Computed values

1. the gas-phase reaction Al(CH3CH2CH2CH2)(CH3)2 → AlH(CH3)2 + CH3CH2CHCH2: CCSD(T)//PBE0-D3(BJ) (remark: the same calculation in ωB97M-V missed its lab check) 298 K enthalpy of reaction 112.1 kJ mol⁻¹
2. reaction Al(N(CH3)2)2(iPr-amd)* → Al(N(CH3)2)(iPr-amd)* + N(CH3)2* on Al/Ni-terminated NiAl(110), iPr-amd: N,N'-diisopropylacetamidinate: rev-vdW-DF2 (remark: this method puts whole depositions too far uphill) ΔE of reaction with adsorbates at infinite separation -0.27 eV
3. clean Cu(111) surface, reaction CoCp2 → C10H9Co* + H* (by C-H scission; CoCp2 = bis(cyclopentadienyl)cobalt), cell footprint 0.88 nm²: optB88-vdW//r2SCAN+rVV10 (remark: r2SCAN+rVV10 missed its lab check on barriers) E_TS − E_IS, with the adsorbed state as initial state (IS) 1.15 eV, ΔE_TS (vs. separated reactants) 0.01 eV
4. low-density amorphous InGaZnO4 (4.75 g/cm³), O atom (bonded to 2 Ga and 1 Zn; 2.88 Å from the defect) at interstitial H (charge -1; as a hydroxyl; nearest metals Zn at 2.6 Å, Zn at 2.6 Å, In at 2.7 Å, Ga at 2.8 Å and Ga at 3.1 Å): r²SCAN (remark: such values missed their lab check; a learned potential made the glass; metals trap two of the electrons, and in HSE06 such forms are almost never as stable as charge +1) ¹⁷O quadrupole coupling constant (C_Q) -4.73 MHz, asymmetry parameter of the nuclear quadrupole interaction 0.59